Calculated properties

## a-In–Ga–Zn–O with cation ratio In:Ga:Zn = 1:3:2, Ga atom (bonded to 4 O; 2.43 Å from the defect) at an O vacancy holding two H (charge +2; as one H on metal and a hydroxyl; the missing O was bonded to 1 Ga and 3 Zn; nearest metals Zn at 1.8 Å, Zn at 1.9 Å, Ga at 2.2 Å, Zn at 2.9 Å and Ga at 3.3 Å)
LAK on r²SCAN geometries results
remark: such values missed their lab check; a learned potential made the glass
⁷¹Ga quadrupole coupling constant (C_Q): -12.5 MHz

## amorphous In-Ga mixed oxide with a molar In-to-Ga ratio of 1:1, Ga atom (bonded to 5 O at 1.89 to 2.15 Å), defect-free, melt-quenched sample 8
LAK on r²SCAN geometries results
remark: such values missed their lab check; a learned potential made the glass; the sign means little, as η is near 1
⁷¹Ga quadrupole coupling constant (C_Q): 15.3 MHz

## amorphous In-Ga oxide (In:Ga = 2:1), Ga atom (neighbours O at 1.80, 1.88 and 1.91 Å; H at 1.74 Å; nearest metal In at 3.21 Å; 1.74 Å from the defect) at an O vacancy holding two H (charge +2; as one H on metal and a hydroxyl; the missing O was bonded to 2 In and 1 Ga; nearest metals Ga at 1.9 Å, In at 2.2 Å, In at 2.2 Å, In at 3.4 Å and In at 3.7 Å)
LAK on r²SCAN geometries results
remark: such values missed their lab check; a learned potential made the glass
⁷¹Ga quadrupole coupling constant (C_Q): -22.6 MHz
asymmetry parameter of the nuclear quadrupole interaction: 0.71

## a-In–Ga–Zn–O with cation ratio In:Ga:Zn = 2:3:1, Ga atom (bonded to 5 O at 1.90 to 2.06 Å), defect-free, melt-quenched sample 6
LAK on r²SCAN geometries results
remark: such values missed their lab check; a learned potential made the glass
⁷¹Ga quadrupole coupling constant (C_Q): 12.5 MHz

## a-In–Ga–Zn–O with cation ratio In:Ga:Zn = 1:4:1, Ga atom (bonded to 4 O; 3.19 Å from the defect) at an O vacancy (charge 0; the missing O was bonded to 1 In and 3 Ga; nearest metals Ga at 1.5 Å, Ga at 2.0 Å, Ga at 2.4 Å, In at 2.5 Å and Ga at 3.2 Å)
LAK on r²SCAN geometries results
remark: such values missed their lab check; a learned potential made the glass
⁷¹Ga quadrupole coupling constant (C_Q): 16.7 MHz

## a-Ga2O3, Ga atom (neighbours O at 1.85, 1.85 and 1.89 Å; H at 1.57 Å; nearest metal Ga at 2.97 Å; 1.57 Å from the defect) at interstitial H (charge -1; as H on metal; nearest metals Ga at 1.6 Å, Ga at 1.8 Å, Ga at 2.8 Å, Ga at 2.8 Å and Ga at 3.0 Å)
r2SCAN meta-GGA results
remark: such values missed their lab check; a learned potential made the glass; usually not the lowest form at this charge; includes a lasting rearrangement of the glass; the sign means little, as η is near 1
⁷¹Ga quadrupole coupling constant (C_Q): 9.6 MHz
asymmetry parameter of the nuclear quadrupole interaction: 0.98

## amorphous Ga-Zn oxide (Ga:Zn = 5:1), Ga atom (bonded to 5 O at 1.90 to 1.96 Å), defect-free, quenched sample 3
r²SCAN with semicore states results
remark: such values missed their lab check; a learned potential made the glass
⁷¹Ga quadrupole coupling constant (C_Q): 20.5 MHz

## amorphous In-Ga mixed oxide with a molar In-to-Ga ratio of 1:5, Ga atom (bonded to 4 O at 1.81 to 1.88 Å) (the lower in coupling of 2 such), defect-free, melt-quenched sample 8
r²SCAN with semicore states results
remark: such values missed their lab check; a learned potential made the glass
⁷¹Ga quadrupole coupling constant (C_Q): 15.2 MHz